Simulation summary

Formula; Symmetry; System; Method; Result
orthorhombic ordered Cd0.5Hg0.5S; Pna21; -0.75% biaxial strain in the (001) plane; r²SCAN+SOC; mean electron mass 0.09 m_e
rhombohedral B2PAs; R3m; +2.4% biaxial strain in the (10-10) plane, other dimensions held; GW (G0W0@PBEsol); computed band gap 1.52 eV
orthorhombic Cu2SiSe2S; Cmc21; -; DFT-PBEsol; volume 19.1 Å³/atom
orthorhombic NaLi2AgI4; Ama2; -; DFT-PBEsol; "longitudinal speed of sound in a polycrystal 2.356 km/s; transverse speed of sound in a polycrystal 0.940 km/s; elastic Debye temperature 97.12 K"
monoclinic LaHO2; P21/m; -; DFT-PBEsol; hole mass (harmonic mean over directions) 2.945 m_e
orthorhombic ordered SnS0.2Te0.8; Imm2; on the lattice of Ge5STe4; hybrid DFT (HSE06); computed band gap 0.00 eV
Cu2ZnSiSe4; Pmn21; at 1 GPa; hybrid DFT (HSE06); "onset of strong absorption (10 per μm) 3.272 eV; reflectance at 589 nm 24.46 %; refractive index at 589 nm 2.956; extinction coefficient at 589 nm 0.047; refractive index at 193 nm 2.632; extinction coefficient at 193 nm 1.558"
tetragonal NiPt3; P4/nmm; on the lattice of IrPt3; DFT-PBEsol; net moment 0.29 μB/atom
monoclinic KNaZn3O4; Cm; +1.5% biaxial strain in the (001) plane; DFT (r2SCAN); "lattice constant a 12.00 Å; lattice constant b 3.421 Å; lattice constant c 8.341 Å; density 4.385 g/cm³; mean distance to the nearest neighbour 2.057 Å; shortest distance from Zn to its first shell of neighbours 1.907 Å"
triclinic CuClI; P1; P1 order with 50% unlike pairs; LDA+U; computed band gap 0.00 eV
tetragonal PbCd4Se5; I-4; -; TPSSh; computed band gap 2.11 eV
CaCu2TiS4; I222; at 3 GPa; DFT (r2SCAN); volume 18.6 Å³/atom
monoclinic AgH4C2N3Te2; P21/c; -; rVV10; mean distance from the Te site to its first shell of neighbours 2.105 Å
triclinic LiCuGeSe3; P1; -; DFT (r2SCAN); volume 22.3 Å³/atom
C10H2Cl2O2S2; C2/c; -; DFT (LDA); computed band gap 0.88 eV
Sr2LiAgIn4Pb2; Amm2; -; hybrid DFT (HSE06); energy of formation -0.37 eV/atom
orthorhombic MnB4 (manganese tetraboride); Immm; +1.2% biaxial strain in the (100) plane; DFT (r2SCAN); net moment 0.13 μB/atom
trigonal MoVGaC; P-3m1; -; DFT (r2SCAN); density of states within about 0.2 eV of the Fermi level 0.473 states/eV per atom
cubic TaMn4Au; F-43m; -; DFT (LDA); net moment 0.00 μB/atom
tetragonal ZrNb2Mn; P4/mmm; +3% uniaxial strain along [110]; DFT (r2SCAN); "lattice constant a 3.101 Å; lattice constant c 7.247 Å; density 7.922 g/cm³; mean distance to the nearest neighbour 2.708 Å; shortest distance from Nb to its first shell of neighbours 2.603 Å; longest distance from Nb to its first shell of neighbours 3.101 Å"
C6H6BFO2; P21/c; +1% biaxial strain in the (010) plane; r²SCAN+D3(BJ); computed band gap 4.10 eV
tetragonal MnRu4Sn3; I4/mmm; -; DFT (r2SCAN); bulk modulus 195 GPa
orthorhombic Fe2MnNiGe8; Immm; -; DFT-PBEsol; net moment 0.08 μB/atom
trigonal W2MoS2Se4; P3m1; -; MN12-SX; computed smallest direct gap 1.283 eV